Lu₃NaO₁₂Rb₄Ta₂ (C2, monoclinic) / r²SCANh / total (electronic + ionic) dielectric constant 14.4
MoO₆Te (R3̄, rhombohedral) / r2SCAN / total (electronic + ionic) dielectric constant 54.0
O₆TeTi₂ (Pbcn, orthorhombic) / HSE06 / total (electronic + ionic) dielectric constant 47.4
Ga₂GeO₂₁Ti₈ (Imm2, orthorhombic) / B3LYP / total (electronic + ionic) dielectric constant 21.6
GaN₃W (Cc, monoclinic) / r²SCANh / total (electronic + ionic) dielectric constant 8.7
perovskite-type CdO₃V / r²SCAN+U, with HSE06's ε∞ / total (electronic + ionic) dielectric constant 85.2
BaSeO₃ (barium selenite) (Cc, monoclinic) / r2SCAN / total (electronic + ionic) dielectric constant 11.8
Br₃F₁₃Sr₂ (P1̄, triclinic) / PBE0 / total (electronic + ionic) dielectric constant 6.6
Y2IrO6 (P21/c) / r²SCAN, with HSE06's ε∞ / total (electronic + ionic) dielectric constant 16.0
Ba₂HgMoO₆ (I4/m, tetragonal) / r²SCANh / total (electronic + ionic) dielectric constant 49.2
Gd₂Sn₂O₇ (gadolinium stannate) (Fd3̄m, cubic) / r²SCAN, with HSE06's ε∞ / total (electronic + ionic) dielectric constant 18.1
B₄Ba₅F₂O₁₀ (C2/c, monoclinic) / r2SCAN / total (electronic + ionic) dielectric constant 12.4
Mg₂O₈W₃ (P6₃mc, hexagonal) / r2SCAN / total (electronic + ionic) dielectric constant 10.1
La₂NbO₁₂Ta₂Y (C2/c, monoclinic) / HSEsol / total (electronic + ionic) dielectric constant 19.5
CaTiO3 (Pna21) / r2SCAN / total (electronic + ionic) dielectric constant 95.8 [observed: CaTiO3 (Pnma): static permittivity 162 (ceramic, at 1.5 GHz)]
K2Hf3O6(O2) (P21/m) / r²SCAN0 / total (electronic + ionic) dielectric constant 8.1